Simulation summary

alpha-Al2O3 in No. 167, H_{i}-Mg_{Al} pair, charge +1, spin 1/2, about C1 symmetry, nucleus: Mg with 6 O at 1.89 to 2.22 Å, part of the defect, 3.34 Å from the atom with the most spin
functional: PBEsol on HSE06 geometries
remark: this charge is never the stable one; the isotropic part lacks core polarization
²⁵Mg isotropic hyperfine coupling constant: 0.03 MHz
axial component b of the ²⁵Mg hyperfine tensor (A_∥ = A_iso + 2b): -0.09 MHz

amorphous In-Ga mixed oxide with a molar In-to-Ga ratio of 1:1, O vacancy (charge +1; the missing O was bonded to 2 In and 1 Ga; nearest metals Ga at 1.7 Å, In at 1.9 Å, In at 2.7 Å, Ga at 3.1 Å and Ga at 3.3 Å)
functional: r2SCAN
remark: not checked against measurements; a learned potential made the glass; this form is never the stable one in HSE06
In, Ga and H hyperfine-induced ESR width (SD of the full spectrum about its centre): 168.9 mT
square root of the second central moment of the full EPR spectrum due to In, Ga and H hyperfine interactions without the nucleus contributing most: 48.0 mT
unpaired-spin participation ratio relative to the cell size (about 180 atoms): 0.043

SiClN(CH3)2 adsorbed on Ni/Si-terminated NiSi(111)
functional: r²SCAN+rVV10//rev-vdW-DF2
remark: the same calculation in rev-vdW-DF2 missed its lab check; the surface itself rearranges
formation energy against CH4(g), NH3(g), SiH4(g), HCl(g) and H2(g): -1.01 eV

alpha-quartz SiO2 in No. 154, Tc_{Si} defect, in its lowest form at each charge
functional: HSE06
remark: the spin is unsure; the supercell may bias an open shell's anisotropy; not checked against measurements
lowest principal elastic dipole moment at charge 0 (positive sign: defect expands the lattice): 1.2 eV
intermediate eigenvalue of the elastic dipole tensor in charge state 0 (positive for lattice expansion): 1.4 eV
elastic dipole tensor, max. principal value (q = 0, > 0 for expansion): 5.4 eV

boron-doped amorphous silica (4 B per 15 Si, Si30B8O72 supercell), reaction Si-O + H2O → Si-OH + H-O of one molecule with one Si-O bond, at one 1.63 Å bond picked for a low transition state and for a low product, with the attacked Si bonded to 4 O, and the leaving O to 1 B and 1 Si at an angle of 137° to the bond
functional: rev-vdW-DF2 on r²SCAN+rVV10 geometries
remark: barely checked against measurements; the glass is a bond-switching model; probably about 0.2 eV too low, to judge by coupled cluster on molecules
barrier height ΔE‡ relative to the infinitely separated molecule and glass: 0.42 eV
energy barrier relative to the most stable pre-reaction complex at the bond: 0.50 eV

amorphous InGaZnO4, O atom (bonded to 1 In, 1 Ga and 1 Zn; 3.51 Å from the defect) at an O vacancy (charge 0; the missing O was bonded to 1 In and 3 Zn; nearest metals In at 1.5 Å, Zn at 2.0 Å, Zn at 2.1 Å, Zn at 2.2 Å and Ga at 3.9 Å)
functional: LAK on r²SCAN geometries
remark: such values missed their lab check; a learned potential made the glass
oxygen-17 quadrupolar coupling C_Q: 5.64 MHz

diamond cubic Si in No. 227, Ti_{i} defect
functional: DD-RSH-CAM
remark: a lower state may be missing; a charge may not be stable; this method missed its lab check
max. stable charge state q: 2 e

H2O on Pt(111)
functional: optB88-vdW//rev-vdW-DF2
remark: the same calculation in rev-vdW-DF2 missed its lab check
E_ads (negative if bound): -0.41 eV

β-Si3N4(0001) surface with 6.0 NH2 and 6.0 NH groups per nm², Al atom (in AlCl2H5HfN3; bonded to 2 N and 2 Cl) of the adsorbed product of the step Hf-N-H* + AlCl3 → Hf-N-AlCl2* + HCl (earlier: HfCl4 binds at N-H and loses Cl as HCl, then NH3 replaces the grafted group's Cl with NH2, releasing HCl (three times)), coverage 0.67 per nm²
functional: HSE06 ΔSCF on r²SCAN+rVV10 geometries
remark: its lab check passed, but had no case like this; its calibration, in a metal, may not carry over; the product may have lower forms
binding energy E_b of the aluminum 2p3/2 level with respect to the vacuum level of the surface without adsorbates (calibrated to one measured line): 77.39 eV

Al(N(CH3)2)F surface species on RhAl(110) whose outermost layer consists of Al and Rh atoms
functional: optB88-vdW//rev-vdW-DF2
remark: the same calculation in rev-vdW-DF2 missed its lab check
formation energy relative to Al(s), CH4(g), NH3(g), HF(g) and H2(g): -2.21 eV

CHC adsorbed on Mo(111)
functional: rev-vdW-DF2
remark: this method missed its lab check
formation energy referenced to gas-phase CH4 and H2: 1.26 eV

BMe3 adsorbed on Ir(111), with a quarter layer of O in fcc hollows (2×2), coverage 0.98 per nm², intact
functional: vdW-DF2
remark: not checked against measurements
adsorption energy E_ads (negative = exothermic): -0.46 eV

Mg(OH) + F⁺ + 2e⁻ channel in the electron ionization of gas-phase MgF(OH)
functional: CCSD(T)//ωB97X-D3(BJ)
remark: not checked against measurements
thermodynamic threshold energy at 0 K: 23.42 eV

hydrogenated silicon nitride glass (SiN:H, H atomic fraction 20%) represented by Si44N62H26, reaction Si-N + H2 → Si-H + H-N of one molecule with one Si-N bond, at one 1.88 Å bond picked for a low transition state, with the attacked Si bonded to 4 N, and the leaving N to 3 Si at angles of 119° and 129° to the bond
functional: r²SCAN on r²SCAN+rVV10 geometries
remark: barely checked against measurements; the glass is a bond-switching model; probably about 0.2 eV too low, to judge by coupled cluster on molecules
energy barrier relative to the most stable pre-reaction complex at the bond: 0.98 eV

bare Ru(0001), reaction SiH2(NEt2)2 → SiH2(NEt2)2* (between the inhibitors; SiH2(NEt2)2 = bis(diethylamino)silane) at a full inhibitor layer of (dimethylamino)trimethylsilane (bound by SiMe3(NMe2) → SiC5H14N* + ½ H2; 1.9 per nm²), 1.57 nm² cell, gas at 10 Pa
functional: transition-state theory on r²SCAN+rVV10
remark: not checked against measurements; from a constrained structure, not a true saddle; other bonds change too; the inhibitors move aside, over an unknown barrier; the top may be a constrained point on the way into the layer; with estimated vibrations
lg(r_net / s⁻¹) per site, competing pathways excluded, T = 150 °C: -5.2
lg(r_net / s⁻¹) per site, competing pathways excluded, T = 250 °C: -4.8
lg(r_net / s⁻¹) per site, competing pathways excluded, T = 350 °C: -4.4

the Σ3 (55-1)/(117)[1-10] asymmetric tilt grain boundary in fcc Au
functional: PBEsol
remark: not checked against measurements
work of separation: 2.04 J/m^2